r²SCAN+rVV10 gives ScAu2Al (space group Fm-3m) a volume of 17.4 Å³ per atom.